Computed values

rev-vdW-DF2 run on La2PbI2 in R-3m, #166 finished: extinction coefficient at 193 nm = 1.842
DFT-PBEsol run on Sc2Sb2Se3Te3 in Imm2, #44 finished: density of states within about 0.2 eV of the Fermi level = 0.527 states/eV per atom